## tohdite (Al$_5$O$_8$H)
r2SCAN results
B$_0$: 216 GPa